## α-quartz SiO2(0001) with 9.7 geminal silanols per nm², ordered monolayer of the silanetriol C11H26O3Si (O-H* + R-Si(OH)3 → O-Si(OH)2R* + H2O, R = undecyl), 4.87 molecules per nm², 1 per cell
rev-vdW-DF2 results
remark: the silanes aren't cross-linked; includes a rearrangement of the surface
total number of gauche linkages in the tails: 0 per cell
average number of bonds formed with the substrate: 1 per molecule
Si(molecule)–O(surface) bond length: 1.64 angstrom

## bare anatase TiO2(101), ordered monolayer of the alcohol C12H26O (R-OH → RO* + H*, R = dodecyl, H* on a surface anion), 2.58 molecules per nm², 1 per cell
rev-vdW-DF2 results
remark: protons moved, so the layer isn't quite the equation's product
total number of gauche linkages in the tails: 0 per cell
average number of bonds formed with the substrate: 1 per molecule
O(molecule)–Ti(surface) bond length: 2.24 angstrom

## bare Cu(100) surface, ordered monolayer of the alkyne C14H26 (R-C≡CH → RCC* + ½ H2, R = dodecyl), 4.51 molecules per nm², 2 per cell
rev-vdW-DF2 results
total number of gauche linkages in the tails: 0 per cell
average number of bonds formed with the substrate: 6 per molecule
average C–Cu bond length (molecule–surface): 2.16 angstrom

## bare Mo(110), ordered monolayer of the phosphonic acid C11H25O3P (R-PO(OH)2 → RPO3H* + ½ H2, R = undecyl), 4.09 molecules per nm², 2 per cell
rev-vdW-DF2 results
total number of gauche linkages in the tails: 0 per cell
average number of bonds formed with the substrate: 3.5 per molecule
average O–Mo bond length (molecule–surface): 2.30 angstrom

## clean TiN(100), ordered monolayer of the phosphonic acid C4H11O3P (R-PO(OH)2 → RPO3* + H2, R = butyl), 4.48 molecules per nm², 2 per cell
rev-vdW-DF2 results
total number of gauche linkages in the tails: 0 per cell
average number of bonds formed with the substrate: 2.5 per molecule
average O–Ti bond length (molecule–surface): 1.91 angstrom

## clean (0001) facet of α-phase Al2O3, ordered monolayer of the alcohol C10H5F17O (R-OH → RO* + H*, R = 1H,1H,2H,2H-perfluorodecyl, H* on a surface anion), 2.56 molecules per nm², 1 per cell
rev-vdW-DF2 results
total number of gauche linkages in the tails: 1 per cell
average number of bonds formed with the substrate: 2 per molecule
O(molecule)–Al(surface) bond length: 1.75 angstrom
F(molecule)–Al(surface) bond length: 2.00 angstrom

## clean monoclinic HfO2(001), ordered monolayer of the alcohol C4H10O (R-OH → RO* + H*, R = butyl, H* on a surface anion), 2.53 molecules per nm², 2 per cell
rev-vdW-DF2 results
total number of gauche linkages in the tails: 0 per cell
average number of bonds formed with the substrate: 2 per molecule
average O–Hf bond length (molecule–surface): 2.15 angstrom

## bare Co(0001), ordered monolayer of the alkyne C6H10 (R-C≡CH → RCC* + ½ H2, R = butyl), 4.76 molecules per nm², 1 per cell
rev-vdW-DF2 results
total number of gauche linkages in the tails: 0 per cell
average number of bonds formed with the substrate: 6 per molecule
average C–Co bond length (molecule–surface): 2.00 angstrom

## bare Ru(0001) surface, ordered monolayer of the amine C12H27N (R-NH2 → RNH2*, R = dodecyl), 4.54 molecules per nm², 2 per cell
rev-vdW-DF2 results
total number of gauche linkages in the tails: 0 per cell
average number of bonds formed with the substrate: 1 per molecule
average N–Ru bond length (molecule–surface): 2.23 angstrom

## clean monoclinic WO3(001), ordered monolayer of the amine C18H39N (R-NH2 → RNH2*, R = octadecyl), 3.69 molecules per nm², 2 per cell
rev-vdW-DF2 results
total number of gauche linkages in the tails: 0 per cell
average number of bonds formed with the substrate: 1 per molecule
average N–W bond length (molecule–surface): 2.35 angstrom

## bare W(110) surface, ordered monolayer of the amine C12H27N (R-NH2 → RNH2*, R = dodecyl), 4.04 molecules per nm², 2 per cell
rev-vdW-DF2 results
total number of gauche linkages in the tails: 0 per cell
average number of bonds formed with the substrate: 1 per molecule
average N–W bond length (molecule–surface): 2.31 angstrom

## Si(111) with every atop Si site capped by one H atom, ordered monolayer of the alkyne C20H38 (Si-H* + R-C≡CH → Si-CH=CHR*, R = octadecyl), 5.21 molecules per nm², 2 per cell
rev-vdW-DF2 results
total number of gauche linkages in the tails: 0 per cell
average number of bonds formed with the substrate: 1 per molecule
average C–Si bond length (molecule–surface): 1.88 angstrom

## clean Cu2O(111), ordered monolayer of the amine C4H11N (R-NH2 → RNH2*, R = butyl), 3.23 molecules per nm², 1 per cell
rev-vdW-DF2 results
remark: a non-stoichiometric surface may be more stable; includes a rearrangement of the surface
total number of gauche linkages in the tails: 0 per cell
average number of bonds formed with the substrate: 1 per molecule
N(molecule)–Cu(surface) bond length: 1.94 angstrom

## bare Ag(111) surface, ordered monolayer of the thiol C6H5F9S (R-SH → RS* + ½ H2, R = 1H,1H,2H,2H-perfluorohexyl), 2.78 molecules per nm², 1 per cell
rev-vdW-DF2 results
remark: without the metal adatoms that real thiolates bind
total number of gauche linkages in the tails: 0 per cell
average number of bonds formed with the substrate: 3 per molecule
average S–Ag bond length (molecule–surface): 2.69 angstrom

## clean GaN(10-10), ordered monolayer of the thiol C12H26S (R-SH → RS* + H*, R = dodecyl, H* on a surface anion), 4.06 molecules per nm², 2 per cell
rev-vdW-DF2 results
total number of gauche linkages in the tails: 0 per cell
average number of bonds formed with the substrate: 1.5 per molecule
average S–Ga bond length (molecule–surface): 2.42 angstrom

## clean monoclinic ZrO2(-111), ordered monolayer of the thiol C4H10S (R-SH → RS* + H*, R = butyl, H* on a surface anion), 2.25 molecules per nm², 1 per cell
rev-vdW-DF2 results
total number of gauche linkages in the tails: 0 per cell
average number of bonds formed with the substrate: 2 per molecule
average S–Zr bond length (molecule–surface): 2.75 angstrom